DFT results

compound	space group	method	electrons per atom (filled shells, Fe 3d)	band centre from the valence band top (filled shells, Fe 3d) [eV]	electrons per atom (filled shells, C 2p)	band centre from the valence band top (filled shells, C 2p) [eV]	electrons per atom (filled shells, N 2p)	band centre from the valence band top (filled shells, N 2p) [eV]
Sr3Fe(CN)3	P-3	r2SCAN	6.9	-1.95	2.9	-5.31	4.1	-4.97